{"formula": "PdTa", "sg": "P4/nmm", "case": "uniaxial [100] strain of +0.8%", "xc": "r²SCAN", "remark": "without LO-TO splitting", "top optical phonon [cm-1]": 196}
{"formula": "LuSc2N", "sg": "R-3m", "xc": "MACE-MPA-0 (machine-learned potential)", "remark": "without LO-TO splitting", "top optical phonon [cm-1]": 416}
{"formula": "hexagonal SnFe₃", "case": "+2.4% (0001) biaxial strain, out-of-plane dimension fixed", "xc": "r²SCAN", "remark": "without LO-TO splitting", "top optical phonon [cm-1]": 254}
{"formula": "LiZn2ScSe4", "sg": "I-42m", "case": "at 0.5 GPa", "xc": "PBEsol", "remark": "without LO-TO splitting", "top optical phonon [cm-1]": 364}